Computed values

GaSe, neutral Ga vacancy in a sheet, 36-atom cell, Se-rich | DFT-PBE | defect formation enthalpy ΔHf 1.67 eV
HfSnGe2O8 (Cmm2), neutral Hf-on-Ge antisite (site 2 of 2), 24-atom cell, from the pure elements | DFT-PBEsol | defect formation enthalpy ΔHf -5.49 eV
TaSi5C6 (P3m1, trigonal), neutral antisite Si on the Ta sublattice (Si_Ta), vs. pure elements, 48 atoms/cell | DFT-PBEsol (remark: doubtful: it includes the strain energy of another functional's geometry) | defect formation enthalpy ΔHf -0.42 eV
Si2N2O (Cmc21), neutral N vacancy, 30-atom cell, from the pure elements | r2SCAN+D3(BJ) (remark: doubtful: it includes the strain energy of another functional's geometry) | defect formation enthalpy ΔHf 6.14 eV
Ga3P2As (Imm2, orthorhombic), neutral antisite Ga on the As sublattice (Ga_As), vs. pure elements, 30 atoms/cell | PBEsol+D3(BJ) (remark: doubtful: it includes the strain energy of another functional's geometry) | defect formation enthalpy ΔHf 2.34 eV
Fe2Ni (I4/mmm, tetragonal), neutral interstitial N atom (N_i), 27-atom supercell, Ni-rich conditions | PET-OMat-S (machine-learned potential) | defect formation enthalpy ΔHf -0.06 eV
cubic perovskite KTaO3, neutral vacant Ta site (Va_Ta), vs. pure elements, 35 atoms/cell | DFT-PBE | defect formation enthalpy ΔHf 17.78 eV
MgZnSn2O6 (R3, rhombohedral), neutral vacant O site (Va_O) (site 1 of 2), vs. pure elements, 40 atoms/cell | MACE-MPA-0+D3(BJ) (machine-learned potential) | defect formation enthalpy ΔHf 4.49 eV
LiAgTa2O6 (R3), neutral Ta vacancy (site 2 of 2), 40-atom cell, from the pure elements | DFT-PBE | defect formation enthalpy ΔHf 13.20 eV
CdZrN2 (R-3m, rhombohedral), neutral interstitial Cu atom (Cu_i), vs. pure elements, 28 atoms/cell | MACE-MPA-0 (machine-learned potential) | defect formation enthalpy ΔHf 2.00 eV
TaNbO5 (Pmc21, orthorhombic), neutral native O interstitial (O_i), vs. pure elements, 28 atoms/cell | SevenNet-l3i5 (machine-learned potential) | defect formation enthalpy ΔHf 1.47 eV
PtPdSi2 (Pmn21), neutral Si-on-Pt antisite, under +1.6% of biaxial strain in the (001) plane (on the ordered crystal's own axes), 32-atom cell, from the pure elements | PET-MAD-S 1.6 (machine-learned potential) | defect formation enthalpy ΔHf 3.01 eV
w-BN (P63mc), neutral B vacancy, 36-atom cell, N-rich | DFT-PBE | defect formation enthalpy ΔHf 5.35 eV
ordered AlAs0.875Sb0.125 (Pm, monoclinic), neutral antisite Al on the As sublattice (Al_As) (site 6 of 7), vs. pure elements, 32 atoms/cell | DFT-r2SCAN | defect formation enthalpy ΔHf 4.06 eV
GaAlN2 (C222), neutral Al vacancy, under -1.5% of biaxial strain in the (110) plane ({100} on the underlying cubic axes), 32-atom cell, from the pure elements | PBE+D3 (remark: doubtful: it includes the strain energy of another functional's geometry) | defect formation enthalpy ΔHf 9.14 eV
ordered Ta0.5Nb0.5N (P-6m2, hexagonal), neutral vacant N site (Va_N), vs. pure elements, 48 atoms/cell | AM05 (remark: doubtful: it includes the strain energy of another functional's geometry) | defect formation enthalpy ΔHf 3.35 eV